formula  symmetry  system  functional  remark  result
reaction H2* → 2 H* on Si/Ti-terminated C54-TiSi2(131) (axes a < b < c)  -  -  harmonic transition-state theory on rev-vdW-DF2  this method missed its lab check on barriers  log10 of the forward rate constant in s⁻¹ (200 °C) 8.0; log10 of the forward rate constant in s⁻¹ (300 °C) 8.7; log10 of the forward rate constant in s⁻¹ (400 °C) 9.1; log10 of the backward rate constant in s⁻¹ (300 °C, per site at unit coverages) 8.7; log10 of the reaction probability per collision from the gas (300 °C) -2.2
the aqueous cleavage of the Si-Ge bond of SiH2(GeH3)-GeH3 (a cluster model of SiGe) by NH2O⁻  -  3 further explicit waters, etchant at 1 mol/L, associative path  ωB97M-V/SMD//B3LYP-D4  this method missed its lab check; no saddle was found, so a constrained structure stands in for it  Gibbs energy of the first transition state relative to the separated reactants (Si-O forms, 25 °C) 29.4 kJ/mol
Y-doped m-Hf₀.₅Zr₀.₅O₂ (P21/c), 18.8 cat% Y, with 4.69% compensating O vacancies  -  no applied stress, one SQS realization with cell contents Hf₁₃Zr₁₃Y₆O₆₁  PBEsol  not checked against measurements; the polar phase is strongly distorted; a more distorted form of the stress-free polar phase is lower  energy relative to the polar Pca21 phase -25.1 meV per formula unit
gaseous tris(tert-butoxo)bismuth (Bi(OtBu)3)  -  Bi atom (bonded to 3 O), isolated molecule  r2SCAN+rVV10  -  shortest bond length Bi-O 2.05 Å; longest bond length Bi-O 2.09 Å
gaseous ZrCp(OH)  -  name: (cyclopentadienyl)(hydroxo)zirconium  binary-encounter-Bethe (BEB) theory on Hartree-Fock orbitals with an ωB97M-V threshold  not checked against measurements; Hartree-Fock's electronic state may differ from DFT's  electron-impact ionization rate coefficient (Maxwellian electrons, kT = 2 eV) 2.3e-15 m³/s; electron-impact ionization rate coefficient (Maxwellian electrons, kT = 3 eV) 9.9e-15 m³/s; electron-impact ionization rate coefficient (Maxwellian electrons, kT = 5 eV) 4e-14 m³/s; electron-impact ionization rate coefficient (Maxwellian electrons, kT = 10 eV) 1.5e-13 m³/s
amorphous Ga-Zn mixed oxide with a molar Ga-to-Zn ratio of 5:1  -  O atom (neighbours Ga at 1.84 Å (which has 4 O), Ga at 1.88 Å (4 O), Ga at 1.90 Å (5 O); 2.46 Å from the defect) at interstitial H (charge -1; as H on metal; nearest metals Ga at 1.6 Å, Ga at 2.1 Å, Ga at 3.0 Å, Ga at 3.1 Å and Zn at 3.3 Å)  LAK on r2SCAN geometries  such values missed their lab check; a learned potential made the glass; usually not the lowest form at this charge; includes a lasting rearrangement of the glass  quadrupole coupling C_Q of ¹⁷O 5.31 MHz; field-gradient asymmetry η 0.30
WAlB  Cmcm  -  RPBE + Boltzmann transport  the same calculation in r2SCAN missed its lab check  phonon-limited resistivity at 673 K (along a) 33.1 μΩ cm; phonon-limited resistivity at 673 K (along b) 153 μΩ cm; phonon-limited resistivity at 673 K (along c) 56.1 μΩ cm; phonon-limited resistivity at 673 K (averaged over directions) 55.0 μΩ cm
Mg₃Co₂Ga₇  C2/c  structure optimized with r2SCAN, axes chosen so that b > c > a  r2SCAN + Boltzmann transport with a constant mean free path  not checked against measurements  transverse orbital magnetoresistance Δρ/ρ (averaged over three axes, with field times mean free path at 100 T nm) 5.2 %; transverse orbital magnetoresistance Δρ/ρ (averaged over three axes, with field times mean free path at 1000 T nm) 110 %; longitudinal orbital magnetoresistance Δρ/ρ (averaged over three axes, with field times mean free path at 100 T nm) 2.8 %; longitudinal orbital magnetoresistance Δρ/ρ (averaged over three axes, with field times mean free path at 1000 T nm) 43 %
gas-phase reaction Si(tBu)(NMe2)3 → Si(NMe2)3 + tBu  -  -  ωB97M(2)//PBE0-D3(BJ)  -  bond dissociation enthalpy at 298 K 340.5 kJ/mol
TiN (100), bare  -  reaction [C6H5N]H* + Ru(EtCp)(dmpd) → [C6H5N]Ru(EtCp)* + Hdmpd (Ru(EtCp)(dmpd) = (2,4-dimethylpentadienyl)(ethylcyclopentadienyl)ruthenium) at a full inhibitor layer of aniline (bound by aniline → C6H6N* + ½ H2; 4.5 per nm²), less one molecule per cell,, supercell area of 1.78 nm²  rev-vdW-DF2//r2SCAN+rVV10  not checked against measurements; from a constrained structure, not a true saddle; its electronic state is in doubt  activation barrier (from the adsorbed state) 4.93 eV
49.1°[111] (0 1 -1)/(-4 5 -1) ATGB in fcc Ir  -  -  PBEsol with spin–orbit coupling + Landauer transport  the same calculation in r2SCAN missed its lab check; a form of nearly equal energy has another resistance  specific resistance 0.610 fΩ m²; mean electron reflection probability (incident from the (0 1 -1) grain) 53.4 %; mean electron reflection probability (incident from the (-4 5 -1) grain) 54.6 %; Landauer conductance per area 0.8856 ×10¹⁵ S/m²
clean (110) surface of GaP  -  reaction N (adatom) + P (top layer) → N (top layer) + P (adatom) (an adatom's exchange into the top layer), surface supercell of 1.25 nm²  r2SCAN+rVV10  not checked against measurements  reaction energy 0.91 eV; reaction energy (to the product, at the best site found) -0.19 eV
amorphous Ta2O5 with 4.7 OH per nm²  -  reaction O-H* + Ru(C6H6)(chd) → O-Ru(C6H6)(chd·H)* (Ru(C6H6)(chd) = (benzene)(1,3-cyclohexadiene)ruthenium), 1.27 nm² cell, gas at 10 Pa  transition-state theory on ωB97M-V//r2SCAN+rVV10  r2SCAN+rVV10 missed its lab check on sticking probabilities; a lower path may exist; one patch of a glass that a learned potential made; the path runs on past a lower product; the product can fall back, so it assumes a further step that takes 1 s; the slab has a lower form  log10 of the net rate per site in s⁻¹, ignoring competing reactions (150 °C) -6.5; log10 of the net rate per site in s⁻¹, ignoring competing reactions (250 °C) -7.4; log10 of the net rate per site in s⁻¹, ignoring competing reactions (350 °C) -8.6; log10 of the net rate per site in s⁻¹, ignoring competing reactions (450 °C) -9.4
interstitial-type O defect in an electrode/dielectric/electrode stack of TiN(001) and amorphous HfO₂ with 5.2 more O per square nanometre  -  1.5 Å from the terminating plane of the electrode at interface 1, density per area 8.6×10¹³ cm⁻²  r²SCAN  one site in one model; includes another atom's leaving its site  number of Bader electrons that the electrode gains from the defect -1.51; length of the O atom's shortest bond, to Ti 1.87 Å; Bader charge of the O atom -1.14 e
an N dangling bond (backed by two Al and one Ga) near the interface of Si3N4 on the polar faces of Al0.25Ga0.75N  -  0.8 Å into the Al0.25Ga0.75N from interface 2, the N face, (000-1), of Al0.25Ga0.75N against Si3N4, total charge 0, reaction: N• + H2 → N-H + H  r2SCAN+rVV10  one path at one site in one model; the released atom ends up bonded, not free; the start is hardly a minimum; the H2 is bound to the site; not checked against measurements  forward barrier 0.00 eV
surface reaction COOH_ads → CO₂_ads + H_ads on CoAl(110), Al/Co termination  -  -  harmonic transition-state theory on r2SCAN+rVV10//rev-vdW-DF2  the same calculation in rev-vdW-DF2 missed its lab check on barriers; the slab's lower magnetic state isn't used  log10 of the forward rate constant in s⁻¹ (200 °C) 0.8; log10 of the forward rate constant in s⁻¹ (300 °C) 3.0; log10 of the forward rate constant in s⁻¹ (400 °C) 4.6; log10 of the backward rate constant in s⁻¹ (300 °C, per site at unit coverages) -1.8
chlorine adatom on a clean ruthenium (10-10) surface  -  at an adsorbate coverage of 1.09 per square nanometre  r2SCAN+rVV10  -  shortest bond from adsorbate Cl to surface Ru 2.39 Å
gaseous YCl3(NH3)  -  -  PBE0-D3(BJ)  -  Y-Cl distance (centre to ligand) 2.460 Å; Y-N distance (centre to ligand) 2.421 Å; intrinsic atomic orbital charge on the central Y 1.22 e; Bader charge on the central Y 2.14 e
gas-phase abstraction Ru(cymene)(tmm) + H → Ru(cyclo[C(CH(CH2)(CH3))CHCHC(CH3)CHCH])(tmm) + H2  -  cymene: p-cymene, tmm: trimethylenemethane  ωB97X-D3(BJ)  -  Hirshfeld charge on the Ru in the first product 0.34 e; H-H distance (new bond in the second product) 0.76 Å; H-H Mayer bond order (new bond in the second product) 1.00
surface reaction Ni(CH₂CHCH₂)₂_ads → Ni(CH₂CHCH₂)(CH₂CHCH)_ads + H_ads on NiAl(110), Al/Ni termination  -  -  rev-vdW-DF2  this method puts whole depositions too far uphill  reaction energy (each species adsorbed separately) -0.47 eV
Al_ad on Al-terminated C2/m CuAl(110)  -  ideal surface cut, minimum-energy termination, setting with β = 125°  RPBE  not checked against measurements; this ideal face wouldn't be stable in equilibrium  effective formation energy (against the bulk, stoichiometric crystal at 300 °C) -0.06 eV
isolated system of two neutral hafnium atoms  -  screened-to-unscreened ratio of the internuclear potential, for the lowest state found  scalar-relativistic r2SCAN  not checked against measurements  screening function (0.4 Å apart) 0.0528; screening function (0.45 Å apart) 0.0412; screening function (0.5 Å apart) 0.0324; screening function (0.6 Å apart) 0.0199; screening function (0.7 Å apart) 0.0124; screening function (0.8 Å apart) 0.00796
gaseous LaCl2(NCMe)  -  name: (acetonitrile)dichlorolanthanum  ωB97M-V//ωB97X-D3(BJ)  not checked against measurements  adiabatic ionization energy 5.31 eV
MoO₂I₂ + HCHO → Mo(HCOO)(OH)I₂ (addition, gas phase)  -  -  transition-state theory with Eckart tunneling on CCSD(T)//ωB97X-D3(BJ)  not checked against measurements; needs a change of spin, so may be far slower; may be far slower at low pressure; a path in another spin may be far faster; its basis overbinds saddles with such heavy atoms, so the barrier is probably too low  log10 of the rate constant in cm³ molecule⁻¹ s⁻¹ (100 °C, singlet path, high-pressure limit) -43.1; log10 of the rate constant in cm³ molecule⁻¹ s⁻¹ (200 °C, singlet path, high-pressure limit) -37.7; log10 of the rate constant in cm³ molecule⁻¹ s⁻¹ (300 °C, singlet path, high-pressure limit) -34.0; log10 of the rate constant in cm³ molecule⁻¹ s⁻¹ (400 °C, singlet path, high-pressure limit) -31.3